Task: estimate the transition-state theory on HSE06-D3(BJ)//r²SCAN+rVV10 result for the reaction Sb(CH3)3(g) → Sb(CH3)2* + CH3* (dissociative adsorption) at two neighbouring rebonded atoms at a step's foot (bare Si and bare Si) on Si(001)-(2×1) with SB steps having rebonded edges and H passivation away from the reaction site (4.73 nm² surface cell) (remark: r2SCAN+rVV10 missed its lab check on barriers).
Answer: log10(k/s⁻¹) from the adsorbed state at 1000 °C 6.8

Q: What does transition-state theory on RPBE//r²SCAN+rVV10 give for the reaction I* + H* → HI(g) (recombinative desorption) at the two atoms of one dimer (Ge-I and Ge-H) on otherwise bare Si(001)-(2×1) (2.36 nm² surface cell) (remark: r2SCAN+rVV10 missed its lab check on barriers; the products lie above the transition state)?
A: The log10 k (k in s⁻¹) at 400 °C is 2.8, the log10 k (k in s⁻¹) at 600 °C is 5.3, the log10 k (k in s⁻¹) at 800 °C is 6.8 and the log10 k (k in s⁻¹) at 1000 °C is 7.9.